Computed values

Within r2SCAN+rVV10, a T-phase (P42/nmc) HfO₂ (001) film with 5 layers of metal ions and vacuum on both sides (indices based on a 3.6 × 3.6 × 5.2 Å unit cell, bare surfaces) (remark: not checked against measurements; it may have no barrier to the lower form; only metastable) is found to have a mean bond length of O bound to 2 cations (at the surface) of 2.02 Å, a mean Bader charge of O bound to 2 cations (at the surface) of -1.26 e, a mean bond length of O bound to 4 cations (at the surface) of 2.24 Å and a mean Bader charge of O bound to 4 cations (at the surface) of -1.33 e.